First-principles data

formula & symmetry & case & theory & remark & result \\
\hline
TaVSi6C8 & Pm & +3% uniaxial strain along [100], other dimensions held & r²SCAN & - & mean NN distance 1.918 Å; minimum first-shell distance around Ta 2.048 Å; longest center-to-vertex distance in the Ta coordination polyhedron 2.107 Å \\
monoclinic NbNO2F6 & C2/m & - & r2SCAN+D3(BJ) & doubtful & mean NN distance 1.673 Å; unit-cell parameter a 8.866 Å; lattice parameter b 5.984 Å; c-axis length 4.979 Å; interaxial angle β in the conventional cell 91.48 deg; average nearest-neighbor distance at the 6-coordinate Nb site 1.906 Å \\
rhombohedral BaVCl6 & R-3 & spins up-up-down & GGA-PBEsol & - & mean NN distance 2.409 Å \\
monoclinic MoIrNi & P2_1/m & -1.5% biaxial strain in the (001) plane, other dimensions held & r²SCAN & - & mean NN distance 2.562 Å; minimum first-shell distance around Ni 2.555 Å; longest center-to-vertex distance in the Ni coordination polyhedron 2.777 Å \\
tetragonal FePd4Ni4 & I4/mmm & +3% biaxial strain in the (110) plane, other dimensions held & r²SCAN & - & mean NN distance 2.595 Å; minimum first-shell distance around Ni 2.510 Å; longest center-to-vertex distance in the Ni coordination polyhedron 2.796 Å \\
rhombohedral Zn4Be3S6Se & R3m & on the lattice of Cd4Be3S6Se & r²SCAN & - & mean NN distance 2.338 Å; average nearest-neighbor distance at the 4-coordinate Zn site 2.430 Å \\
orthorhombic Cu3Ag2Sn & Amm2 & +3.6% uniaxial strain along [100], other dimensions held & r²SCAN & - & mean NN distance 2.660 Å; minimum first-shell distance around Cu 2.600 Å; longest center-to-vertex distance in the Cu coordination polyhedron 3.038 Å \\
trigonal ScAgSe2 & P3m1 & on the lattice of ScAgS2 & HSE & - & mean NN distance 2.518 Å; mean first-shell distance at the Se site 2.603 Å \\